Simulation summary

LiInUCl6 (P-31c, trigonal); r2SCAN+U; In 5s PDOS per atom integrated over occupied states: 1.9; occupied In 5s band center relative to the valence band maximum: -2.06 eV; In 5p PDOS per atom integrated over occupied states: 0.6; U 6d PDOS per atom integrated over occupied states: 2.1; U 5f PDOS per atom integrated over occupied states: 2.7; occupied U 5f band center relative to the valence band maximum: -1.16 eV
LaCo3Zn2 (P6/mmm, hexagonal); DFT (r2SCAN); La 5d PDOS per atom integrated over occupied states: 2.8; DOS-weighted average of E − E_F over occupied La 5d states: -2.72 eV; La 4f PDOS per atom integrated over occupied states: 0.2; DOS-weighted average of E − E_F over occupied La 4f states: -1.65 eV; Co 3d PDOS per atom integrated over occupied states: 7.8; DOS-weighted average of E − E_F over occupied Co 3d states: -2.32 eV
Sr3Pu2HfAs6 (C2/m, monoclinic); r2SCAN+rVV10; Pu 6d PDOS per atom integrated over occupied states: 2.5; Pu 5f PDOS per atom integrated over occupied states: 5.1; occupied Pu 5f band center relative to the valence band maximum: -1.43 eV; Hf 5d PDOS per atom integrated over occupied states: 2.7; As 4s PDOS per atom integrated over occupied states: 1.6; occupied As 4s band center relative to the valence band maximum: -9.80 eV
CeNCl (P4/nmm, tetragonal); DFT (r2SCAN); Cl 3p PDOS per atom integrated over occupied states: 5.4; occupied Cl 3p band center relative to the valence band maximum: -2.93 eV